BiAlTe3(010) surface [P2_1/m, #11], 8.3 Å thin film; HSE06; ionisation energy 5.57 eV
Ru2CoNiGe4(010) surface [Cm, #8], 3.7 Å thin film; HSE06 (remark: doubtful: it includes the strain energy of another functional's geometry); surface energy γ 1.62 J m⁻²
CoPt4Ni(110) surface [P4/mmm, #123], 5.7 Å thin film; HSE06; computed energy gap 0.00 eV
TaAlN2(11-20) surface [P3m1, #156], 4.7 Å thin film; HSE06 (remark: doubtful); EA 2.83 eV
BaLaCuSe3 [Pnma, #62], Sr dopant on a La site, 1 out of 8; r2SCAN; substitutional energy 1.69 eV
Sr2Pd2Bi3(100) surface [C2/m, #12], 10.6 Å thin film; HSE06; N(E) within ~0.2 eV of EF 0.204 states/eV per atom
Pb2HgS3 [C2/m], (010) surface, 14.8 Å film; HISS+SOC; computed energy gap 1.53 eV
stannite Cu2CdGeTe4, In dopant on a Cu site, 1 out of 8; r2SCAN; lattice parameter a 6.281 Å; unit-cell parameter c 12.12 Å; average bond length at the dopant site (4 nearest neighbors) 2.823 Å; relative change in mean atomic volume 4.127 %
LiMgN [F-43m], neutral N vacancy, 48-atom cell, from the pure elements; mBEEF; defect formation enthalpy ΔHf 5.22 eV
WMoS3Te [Cm, #8]; PET-MAD-S 1.6+D3(BJ) (machine-learned potential); lowest Γ-point phonon frequency excluding acoustic modes (imaginary reported as negative) 108.9 1/cm
HfIr3B4 [P6_3/m, #176], neutral antisite B on the Ir sublattice, 32-atom supercell, referenced to the pure elements; SevenNet-l3i5 (machine-learned potential); defect formation enthalpy ΔHf 1.56 eV
EuAgSeF [P4/nmm]; PBEsol; N(E) within ~0.2 eV of EF 2.548 states/eV per atom; spin polarization near the Fermi level 98.74 %; maximum local spin moment 6.711 μB
TiV [P4/nmm], (001) surface, 6.4 Å film; MEAM (force field); surface energy γ 2.88 J m⁻²
Nb4CoRh3 [Fmm2, #42]; mBEEF (remark: doubtful: it includes the strain energy of another functional's geometry); E_form -0.33 eV atom⁻¹
Ta2VRu5 [Pbam, #55]; BEEF-vdW; N(E) within ~0.4 eV of EF 0.573 states/eV per atom
PdNb2TeSe5 [Cm, #8]; r2SCAN (remark: doubtful: it includes the strain energy of another functional's geometry); ΔH_mix relative to PdNb2Se6 (C2/m) and PdNb2Te6 (C2/m) -4.629 meV/atom
MgTaRh2(100) surface [I4/mmm, #139], 4.2 Å thin film; r2SCAN; N(E) within ~0.2 eV of EF 0.727 states/eV per atom
Ga7P3Sb4 [Cm, #8], B dopant on a Ga site (site 1 of 7), 1 out of 21; LDA; computed HOMO-LUMO energy gap ΔEHL 0.000 eV
wurtzstannite Cu2ZnSnS4, O dopant on a S site (site 3 of 3), 1 out of 16; MACE-MPA-0 (machine-learned potential); substitutional energy -0.80 eV
MgCdTe2 [C2/m], neutral Te vacancy (next to 4 Cd and 2 Mg), 48-atom cell, from the pure elements; HSE06 (remark: doubtful: it includes the strain energy of another functional's geometry); defect formation enthalpy ΔHf 1.13 eV
MgZn3Te4, (11-20) film, approx. thickness 11 Å, O instead of the outermost Te; HSE06; computed energy gap 2.69 eV
WAlO4(010) surface [P2_1/c, #14], 4.5 Å thin film; PBEsol; surface energy γ 1.06 J m⁻²
HfRh2Zn [P4/mmm], neutral Hf vacancy, 32-atom cell, from the pure elements; PBEsol; defect formation enthalpy ΔHf 4.07 eV
CaHfV2O8(100) surface [I-4m2, #119], 3.5 Å thin film; HSE06; computed Eg^dir 4.365 eV